Computed values

crystal, symmetry, system, method, result
MoNiB2, "Pnma, no. 62", -, anisotropic Eliashberg theory in PBEsol, superconducting temperature by anisotropic Eliashberg theory 0.0 K
NaGdSe2, "R-3m, no. 166", -, HSE06 hybrid DFT, calculated least direct gap 2.71 eV
Sr3Ni4In4, "I-43m, no. 217", -, DFT (PBEsol), density 6.57 g/cm³; energy above competing phases 3 meV/atom; states at Fermi level 0.64 per eV per atom
Mg2Zn3SeS4, I-4m2, -, r2SCAN meta-GGA, lattice thermal conductivity in its best direction at 300 K by the Boltzmann equation in r2SCAN 15.84 W/(m K)
stannite CuZn2InS4, "I-42m, no. 121", -, r2SCAN meta-GGA, lattice thermal conductivity in its best direction at 300 K by the Boltzmann equation in r2SCAN 13.64 W/(m K)
Ho3SnTe2, C2/m, -, "r2SCAN, for the best-conducting or the mean polarisation", energy of the lowest plasmon for the best-conducting or the mean polarisation 1.01 eV
Ba5Bi3O, "Pnma, no. 62", "gap: HSE06, wavelength: 248, period: 100, width: 30, height: 150", "Meep, on r2SCAN+rVV10", wire-grid extinction ratio at 248 nm 20.6 dB; wire-grid transmittance at 248 nm 43 %
Sm2Si2O7, "P21/c, no. 14", -, r2SCAN meta-GGA, bulk modulus 115 GPa